Calculated properties

Q: What does r²SCAN give for a Ga atom (bonded to 4 O at 1.82 to 1.94 Å) in a-InGaZnO4 (low density, 5.53 g/cc) (quenched, defect-free, sample ID 2) (remark: such values missed their lab check; a learned potential made the glass)?
A: The ⁷¹Ga quadrupolar coupling constant C_Q is 17.7 MHz and the EFG tensor asymmetry is 0.56.

Q: What does PBEsol ΔSCF on r2SCAN+rVV10 geometries give for an O atom (bonded to N, and to W of the surface) of intact adsorbed NO on bare W(110) (coverage 0.88 per nm²) (remark: not checked against measurements; at best metastable, as a reacted form is lower)?
A: The XPS chemical shift of O 1s vs. O bonded to 2 H in H2O(g) (adsorbate-free surface work function added) is -3.99 eV.

Task: estimate the r2SCAN+rVV10//rev-vdW-DF2 result for CH3NH* dissociation to CH2NH* + H* at the (10-11) surface of ruthenium (remark: the same calculation in rev-vdW-DF2 missed its lab check).
Answer: reaction barrier measured from the adsorbed reactant 0.52 eV

Task: estimate the RPBE on rescaled rev-vdW-DF2 geometries result for substitutional P at a top-layer Ni site of the Ni-terminated δ-Ni2Si(100) surface (b < a < c setting) (remark: the same calculation in rev-vdW-DF2 missed its lab check on pure metals; metastable, as the impurity lies lower away from the site).
Answer: seg. energy (ref. like site at depth 4.4 Å, negative favors this site) -2.31 eV